First-principles data

We ran HSE06-D3(BJ)//r2SCAN+rVV10 on the reaction [C2H5O]* + Hf(NEtMe)4 → NEtMe* + [C2H5O]Hf(NEtMe)3 (Hf(NEtMe)4 = tetrakis(ethylmethylamido)hafnium) at a full inhibitor layer of ethanol (bound by EtOH + OH* → C2H5O* + H2O; 5.9 per nm²) on amorphous HfO2 with 6.7 OH/nm² (simulation cell cross-section 1.19 nm²) (remark: not checked against measurements; crowded by its periodic images; from a constrained structure, not a true saddle; one patch of a glass that a learned potential made) and found that its ΔE‡ (from the adsorbed state) is 3.12 eV. We ran optB88-vdW//r2SCAN+rVV10 on the reaction WOCl4 → WOCl3* + Cl* at a full inhibitor layer of butanethiol (bound by BuSH → C4H9S* + ½ H2; 5.6 per nm²), less one molecule per cell, on clean TiN(100) (simulation cell cross-section 1.78 nm²) (remark: not checked against measurements; other bonds change too; the adsorbed precursor is ionized, so this holds only at about one per cell; the inhibitors move aside, over an unknown barrier; the reference layer relaxed to a lower form; the top may be a constrained point on the way into the layer) and found that its ΔE‡ (from the adsorbed state) is 0.99 eV. When the reaction N-H* + HfCp(NMe2)3 → N-Hf(NMe2)3* + CpH (HfCp(NMe2)3 = (cyclopentadienyl)tris(dimethylamido)hafnium) on amorphous Si3N4 with 4.3×10¹⁴ cm⁻² NH2 and 4.3×10¹⁴ cm⁻² NH (simulation cell cross-section 1.16 nm²) is calculated with r2SCAN+rVV10 (remark: this method missed its lab check on barriers; a lower, reacted state exists; crowded by its periodic images; its edge-sharing tetrahedra may be unusually reactive; one patch of a glass that a learned potential made; the slab has a lower form), the ΔE‡ (from the adsorbed state) is 1.35 eV. We ran optB88-vdW//r2SCAN+rVV10 on the reaction NiCp2 → NiC10H10* (in which the surface's Si-Si bond parts; NiCp2 = bis(cyclopentadienyl)nickel) on H-terminated Si(100)-(2×1), one H per surface dimer atom (simulation cell cross-section 1.18 nm²) (remark: r2SCAN+rVV10 missed its lab check on barriers; a spin crossing wasn't calculated; its electronic state is in doubt) and found that its ΔE‡ (from the adsorbed state) is 1.50 eV and its ΔETS (vs. separated reactants) is 0.85 eV. When the reaction O-H* + Cu(hfac)2 → O-Cu(hfac)* + Hhfac (Cu(hfac)2 = bis(hexafluoroacetylacetonato)copper) on methylated amorphous SiO2 with 2.8 Si-CH3/nm² and 1.4 OH/nm² (model of SiOCH) (simulation cell cross-section 2.90 nm²) is calculated with r2SCAN+rVV10 (remark: this method missed its lab check on barriers; one patch of a glass that a learned potential made; the slab may have a lower form), the ΔE‡ (from the adsorbed state) is 1.28 eV and the ΔETS (vs. separated reactants) is 0.00 eV. When the reaction Hf(MeCp)2Me2 → Hf(MeCp)Me2* + MeCp* (Hf(MeCp)2Me2 = dimethylbis(methylcyclopentadienyl)hafnium) on Co (0001), bare (simulation cell cross-section 1.47 nm²) is calculated with r2SCAN+rVV10 (remark: this method missed its lab check on barriers; from a constrained structure, not a true saddle), the ΔE‡ (from the adsorbed state) is 1.32 eV and the ΔETS (vs. separated reactants) is -0.23 eV.